Simulation summary

orthorhombic YRe$_{2}$SiC in Cmcm, no. 63 by DFT-r2SCAN -> magnetic moment 0.00 μB per atom